| Formula | System | Method | Remark | Core-level F 1s binding-energy shift (relative to F bonded to Si in gaseous SiF4) [eV] | Initial-state part of the F 1s shift (relative to F bonded to Si in gaseous SiF4) [eV] | Final-state (screening) part of the F 1s shift (relative to F bonded to Si in gaseous SiF4) [eV] |
|---|---|---|---|---|---|---|
| clean (001) face of HfO2 in the monoclinic phase | F atom (in F3Si; bonded to Si, and to Hf of the surface) of reacted SiF4 (split into F3Si (on Hf and O) and F (on Hf)), coverage 0.95 × 10¹⁴ cm⁻² | r²SCAN ΔSCF on r²SCAN+rVV10 geometries | not checked against measurements; the surface is metastable, as it has a lower form; other products may be lower | -0.55 | 1.32 | -1.87 |